First-principles data

rutile F2Mg, -1.2% biaxial strain in the (001) plane by HSE06 → calculated band-gap energy 9.43 eV; vs expt.: unstrained F2Mg (P42/mnm): optical gap = 11.8 eV (single crystal)
GaIn5N6 (space group Pmm2) by MACE-MPA-0 (machine-learned potential) → G_VRH 51.90 GPa, Hill-averaged Young's modulus 135.9 GPa, Poisson's ratio ν_H in the Hill approximation 0.310, empirically estimated Vickers hardness 7.837 GPa, longitudinal wave velocity of the polycrystalline aggregate 5.356 km/s, transverse acoustic velocity v_T in polycrystalline form 2.813 km/s
Pb8SSe3Te4 (space group C2/m) by HSE06@PBE → calculated band-gap energy 0.74 eV
Nb2O5 (space group Pbam) by WC → calculated band-gap energy 2.46 eV; vs expt.: Nb2O5 (phase not stated): band gap = 3.4 eV (approximate)
AlP3Sc2 (space group P-6m2), at 2.5 GPa by LDA (VWN) → DOS within ~0.2 eV of E_F 0.196 states/eV per atom
Al2O3 (space group R-3) by HSE06@PBE → calculated band-gap energy 7.74 eV; vs expt.: Al2O3 (α (sapphire), R-3c): band gap = 8.8 eV
In3N4Y (space group C2/m) by PBEsol → mean distance between the indium site and the 6 closest atoms 2.347 Å
ordered AlP0.5As0.5 (space group P-4m2) by PBEsol → bulk elastic modulus 79 GPa
1T-PtSe2, -3% uniaxial strain along [1-100], other dimensions held by PBE+D3(BJ) → calculated band-gap energy 0.00 eV; vs expt.: PtSe2 (1T, P-3m1): band gap = 0.62 eV (film, bilayer, scanning tunneling spectroscopy)
NdRuO3 (space group Pm-3m) by PBE → crystallographic density D_x 7.853 g/cm^3, ⟨d_NN⟩ 2.143 Å, a 3.958 Å, mean distance between the ruthenium site and the 6 closest atoms 1.979 Å
AgGeMgZn (space group F-43m) by PBEsol → crystallographic density D_x 6.476 g/cm^3, ⟨d_NN⟩ 2.823 Å, a 6.520 Å, mean distance between the germanium site and the 8 closest atoms 2.823 Å
InGa4P3As2 (space group R3m), -2% biaxial strain in the (10-10) plane by PBEsol → cell parameter along the c axis 47.72 Å, crystallographic density D_x 4.906 g/cm^3, ⟨d_NN⟩ 2.362 Å, shortest bond length from P to its first coordination sphere 2.314 Å, distance from P to its farthest first-shell neighbor 2.469 Å, lattice strain perpendicular to the (10-10) planes 1.325 %